| Compound | Space group | System | Functional | Result |
|---|---|---|---|---|
| tetragonal Mg6Zn2CN | P4/mmm | - | PET-OMat-S (machine-learned potential) | compression modulus 68 GPa |
| tetragonal NiCo2TiAl2 | P-4m2 | - | DFT-PBEsol | V/N 14 Å³/atom |
| monoclinic CdHgZn2S4 | Cm | biaxial ε_∥ = -1%, (100) plane | AM05 | computed bandgap 1.0 eV |
| Sn2SiGeTe8 | Pmmm | - | HSEsol | computed bandgap 0.0 eV |